Calculated properties

Crystal, System, Theory, Remark, Quadrupole coupling C_Q of ⁶⁷Zn [MHz]
amorphous InGaZnO4 generated with a cooling rate of 270 K/ps, "Zn atom (bonded to 5 O; 3.49 Å from the defect) at interstitial H (charge -1; as a hydroxyl; nearest metals Ga at 2.4 Å, In at 2.5 Å, Zn at 2.5 Å, In at 2.8 Å and In at 2.8 Å)", HSE06 on r2SCAN geometries, "such values missed their lab check; a learned potential made the glass; metals trap two of the electrons, and in HSE06 such forms are almost never as stable as charge +1; includes a lasting rearrangement of the glass; the sign means little, as η is near 1", 12.8